DFT results

r2SCAN predicts that Ag12Au3In in No. 123 has a color coordinate L* of 96, an a* of -2, a CIELAB yellow-blue coordinate b* of 7 and a CIELAB chroma of 7.
r2SCAN gives La2Pt4CuSn3 in No. 115 a color coordinate L* of 76, an a* of -3, a CIELAB yellow-blue coordinate b* of 8 and a CIELAB chroma of 8.
r2SCAN gives Sr3Pd2Zn3 in Cmcm a color coordinate L* of 83, an a* of -4, a CIELAB yellow-blue coordinate b* of 4 and a CIELAB chroma of 6.
r2SCAN gives Y4Mg5Ag in No. 12 a color coordinate L* of 78, an a* of 1, a CIELAB yellow-blue coordinate b* of 1 and a CIELAB chroma of 2.
r2SCAN predicts that Mg3In2Sn in P4/mmm has a color coordinate L* of 93, an a* of -3, a CIELAB yellow-blue coordinate b* of 0.00 and a CIELAB chroma of 3.
r2SCAN predicts that Sr2ScPd7P3 in I-4m2 has a color coordinate L* of 77, an a* of 0.00, a CIELAB yellow-blue coordinate b* of 11 and a CIELAB chroma of 11.
r2SCAN gives NpSi in Pnma a color coordinate L* of 73, an a* of 0.00, a CIELAB yellow-blue coordinate b* of 0.00 and a CIELAB chroma of 1.
r2SCAN predicts that NiIrSi in No. 62 has a color coordinate L* of 79, an a* of 3, a CIELAB yellow-blue coordinate b* of 3 and a CIELAB chroma of 4.
r2SCAN predicts that Ge5SeS4 in No. 12 has a color coordinate L* of 84, an a* of 1, a CIELAB yellow-blue coordinate b* of -7 and a CIELAB chroma of 7.
r2SCAN gives WCoP in No. 11 a color coordinate L* of 77, an a* of 0.00, a CIELAB yellow-blue coordinate b* of 2 and a CIELAB chroma of 2.
r2SCAN gives Sc2Pd9Au in No. 123 a color coordinate L* of 80, an a* of -6, a CIELAB yellow-blue coordinate b* of -3 and a CIELAB chroma of 7.
r2SCAN gives Y3C5 in No. 123 a color coordinate L* of 71, an a* of -1, a CIELAB yellow-blue coordinate b* of 24 and a CIELAB chroma of 24.
r2SCAN gives Sc3NiAl5 in No. 189 a color coordinate L* of 79, an a* of -1, a CIELAB yellow-blue coordinate b* of 6 and a CIELAB chroma of 6.
r2SCAN gives LaAgSi2 in No. 63 a color coordinate L* of 75, an a* of 3, a CIELAB yellow-blue coordinate b* of -4 and a CIELAB chroma of 4.
r2SCAN predicts that Ba8IrPt2Au in No. 65 has a color coordinate L* of 71, an a* of 1, a CIELAB yellow-blue coordinate b* of 21 and a CIELAB chroma of 21.
r2SCAN gives La2AgAu4Ge3 in No. 115 a color coordinate L* of 79, an a* of 0.00, a CIELAB yellow-blue coordinate b* of 4 and a CIELAB chroma of 4.
r²SCAN+rVV10 gives LaAc2ThP4 in No. 10 a color coordinate L* of 63, an a* of 0.00, a CIELAB yellow-blue coordinate b* of 3 and a CIELAB chroma of 3.
r2SCAN gives ZrCu3Ga in P21/m a color coordinate L* of 77, an a* of 4, a CIELAB yellow-blue coordinate b* of 4 and a CIELAB chroma of 6.
r2SCAN gives Ca2IrSi3 in No. 69 a color coordinate L* of 72, an a* of 2, a CIELAB yellow-blue coordinate b* of 8 and a CIELAB chroma of 8.
r2SCAN predicts that RhPt6Cu2 in P42/mnm has a color coordinate L* of 88, an a* of 0.00, a CIELAB yellow-blue coordinate b* of 3 and a CIELAB chroma of 3.
r2SCAN gives Ti3SnCN in No. 164 a color coordinate L* of 76, an a* of 3, a CIELAB yellow-blue coordinate b* of 2 and a CIELAB chroma of 4.
r2SCAN gives Fe2Ge3 in No. 167 a color coordinate L* of 78, an a* of 0.00, a CIELAB yellow-blue coordinate b* of 0.00 and a CIELAB chroma of 1.
r2SCAN gives HoMn2Si2 in I4/mmm a color coordinate L* of 74, an a* of 3, a CIELAB yellow-blue coordinate b* of 0.00 and a CIELAB chroma of 3.
r2SCAN gives Mg2Ni2Sn in Immm a color coordinate L* of 76, an a* of 4, a CIELAB yellow-blue coordinate b* of 0.00 and a CIELAB chroma of 4.